First-principles data

monoclinic HfO$_{2}$ (P2$_{1}$/c, monoclinic), hafnium-site indium (In$_{Hf}$), net spin 2 μB at charge +1 and 1 μB at charge 0 by HISS (remark: the same atoms are lower as another defect; from an extrapolated curve; such values missed their lab check) → relaxation energy (charge +1, from the geometry of charge 0) 1.32 eV, Huang Rhys factor (charge +1, from the geometry of charge 0) 42